| Compound | Space group | System | Theory | Result |
|---|---|---|---|---|
| Hg8S6TeSe | Cm | - | PET-MAD-S 1.6 (machine-learned potential) | Hill-averaged shear modulus GH 12.48 GPa; E_VRH 34.55 GPa; highest Gamma-point phonon wavenumber of the calculated cell 270.8 cm⁻¹; mixing enthalpy with respect to Pm Hg4S3Te and Pm Hg4S3Se 0.630 meV per atom; Poisson's ratio (Voigt–Reuss–Hill average) 0.384; longitudinal wave velocity of the polycrystalline aggregate 2.968 km/s |
| B1 Te4 Zr4 | C2/m | substitutional selenium on the tellurium site (4-fold site), substitution level 1/12 | DFT-HSE06 | substitution energy -0.8 eV |